First-principles data

Task: estimate the r2SCAN+rVV10 result for C2H8FN4O4P (No. 9).
Answer: per-atom electron population of the occupied O(2p) states 4.9, normalized first moment of the occupied O 2p projected density of states about the VBM -2.61 eV, per-atom electron population of the occupied N(2p) states 4.1, normalized first moment of the occupied N 2p projected density of states about the VBM -4.87 eV, per-atom electron population of the occupied F(2p) states 5.5 and normalized first moment of the occupied F 2p projected density of states about the VBM -5.20 eV

Task: estimate the DFT-r2SCAN result for Fr2CdSn (No. 63).
Answer: per-atom electron population of the occupied Cd(4d) states 10, normalized first moment of the occupied Cd 4d projected density of states about the VBM -8.89 eV, per-atom electron population of the occupied Sn(5s) states 1.8, normalized first moment of the occupied Sn 5s projected density of states about the VBM -6.30 eV, per-atom electron population of the occupied Sn(5p) states 3.9 and normalized first moment of the occupied Sn 5p projected density of states about the VBM -1.03 eV

Task: estimate the DFT-r2SCAN result for ThCoSn (P-62m).
Answer: per-atom electron population of the occupied Th(6d) states 2.9, Th 6d-band center vs. E_F (occupied states) -2.66 eV, per-atom electron population of the occupied Th(5f) states 0.6, Th 5f-band center vs. E_F (occupied states) -1.57 eV, per-atom electron population of the occupied Co(3d) states 8.0 and Co 3d-band center vs. E_F (occupied states) -1.57 eV

Task: estimate the r2SCAN+rVV10 result for Bi7Sb (No. 8).
Answer: per-atom electron population of the occupied Bi(6s) states 1.9, Bi 6s-band center vs. E_F (occupied states) -10.91 eV, per-atom electron population of the occupied Bi(6p) states 3.1, Bi 6p-band center vs. E_F (occupied states) -2.68 eV, per-atom electron population of the occupied Sb(5s) states 1.8 and Sb 5s-band center vs. E_F (occupied states) -9.08 eV

Q: What does DFT-r2SCAN give for Rh3SnH (No. 221)?
A: The per-atom electron population of the occupied H(1s) states is 1.1 and the H 1s-band center vs. E_F (occupied states) is -7.57 eV.

Task: estimate the DFT-r2SCAN result for Ba6NiPdAu2 (No. 146).
Answer: per-atom electron population of the occupied Au(5d) states 9.8 and Au 5d-band center vs. E_F (occupied states) -4.75 eV

Task: estimate the DFT-r2SCAN result for SrZn(AsO4)(OH) (No. 19).
Answer: per-atom electron population of the occupied As(4p) states 1.2, normalized first moment of the occupied As 4p projected density of states about the VBM -4.78 eV, per-atom electron population of the occupied O(2p) states 5.1 and normalized first moment of the occupied O 2p projected density of states about the VBM -2.70 eV

Task: estimate the DFT-r2SCAN result for SrGeO3 (strontium germanate) (No. 14).
Answer: per-atom electron population of the occupied Ge(4s) states 0.6, normalized first moment of the occupied Ge 4s projected density of states about the VBM -6.37 eV, per-atom electron population of the occupied Ge(4p) states 1.0, normalized first moment of the occupied Ge 4p projected density of states about the VBM -3.27 eV, per-atom electron population of the occupied O(2p) states 5.1 and normalized first moment of the occupied O 2p projected density of states about the VBM -1.68 eV

Q: What does DFT-r2SCAN give for Mg8NiRh2 (No. 12)?
A: The per-atom electron population of the occupied Ni(3d) states is 9.1, the Ni 3d-band center vs. E_F (occupied states) is -1.37 eV, the per-atom electron population of the occupied Rh(4d) states is 9.0 and the Rh 4d-band center vs. E_F (occupied states) is -2.13 eV.

Q: What does r2SCAN+rVV10 give for Rb3LaBr6 (No. 14)?
A: The per-atom electron population of the occupied Rb(4p) states is 6.0, the normalized first moment of the occupied Rb 4p projected density of states about the VBM is -8.80 eV, the per-atom electron population of the occupied La(5d) states is 1.6, the per-atom electron population of the occupied La(4f) states is 0.2, the normalized first moment of the occupied La 4f projected density of states about the VBM is -0.42 eV and the per-atom electron population of the occupied Br(4p) states is 5.6.

Task: estimate the DFT-r2SCAN result for BaGa2TeO6 (No. 15).
Answer: per-atom electron population of the occupied Ba(5p) states 5.9, normalized first moment of the occupied Ba 5p projected density of states about the VBM -10.29 eV, per-atom electron population of the occupied Ga(4s) states 0.5, normalized first moment of the occupied Ga 4s projected density of states about the VBM -6.02 eV, per-atom electron population of the occupied Ga(4p) states 0.8 and normalized first moment of the occupied Ga 4p projected density of states about the VBM -3.73 eV

Q: What does DFT-r2SCAN give for NdRhIn (No. 189)?
A: The per-atom electron population of the occupied In(5p) states is 2.0 and the In 5p-band center vs. E_F (occupied states) is -2.39 eV.